Computed values

Calculations on the (21-1) surface of TaWB2 in P21/m with r2SCAN (remark: on (21−1), next to Ta and W, at a higher saddle than the lowest, with the bond at 1.23 Å) yield a transition-state energy for splitting N2 in r2SCAN of 0.45 eV. Calculations on the (001) surface of ScTiGa4 in I-4m2 with r2SCAN (remark: on the Sc side of (001), next to Sc, at a higher saddle than the lowest, with the bond at 1.24 Å) yield a transition-state energy for splitting N2 in r2SCAN of 0.03 eV. With r2SCAN, we obtain for a (10-14) slab of rhombohedral hafnium tantalum carbide (HfTaC₂) in R-3m, #166 (remark: on (10−14), next to C, Hf and Ta, at a higher saddle than the lowest, with the bond at 1.49 Å) a transition-state energy for splitting N2 in r2SCAN of 2.540 eV. With r2SCAN, we obtain for a (0 0 1) slab of monoclinic vanadium sulfide (V₃S₄) in C2/m, #12 (remark: on the first side of (001), next to V, at a higher saddle than the lowest, with the bond at 1.82 Å) a transition-state energy for splitting N2 in r2SCAN of 0.91 eV. Calculations on tetragonal intermetallic LuZrGa₄(0 0 1) in I-4m2, #119 with r2SCAN (remark: on the Lu side of (001), next to Lu, at a higher saddle than the lowest, with the bond at 1.23 Å) yield a transition-state energy for splitting N2 in r2SCAN of 0.01 eV.